{"formula": "W at the Σ9 (221)[1-10] symmetric tilt grain boundary in fcc Cu", "case": "one solute atom per 0.77 nm²", "xc": "RPBE", "remark": "the same calculation in r2SCAN missed its lab check", "minimum segregation energy over all sites, relative to a substitutional site in bulk Cu (negative if bound) [eV]": -0.14}